DFT results

C3 Mo1 Ti3 (Cmcm) by HSE12s → density of states within about 0.4 eV of the Fermi energy 0.258 states/eV per atom
BaFeSi3, (100) film, about 8 Å thick (on the ordered crystal's own axes), with Ni for the outermost Fe by PBEsol → density of states within about 0.2 eV of the Fermi energy 0.625 states/eV per atom
Co1 Ir2 Pt1 (R3m) by MACE-MPA-0 (machine-learned potential) → atomic volume 14.1 Å^3/atom
Bi1 Mo1 O4 (Pnc2) by PET-OMat-S (machine-learned potential) → lowest optical-branch frequency at the BZ center (negative for an imaginary mode) 55.48 cm^-1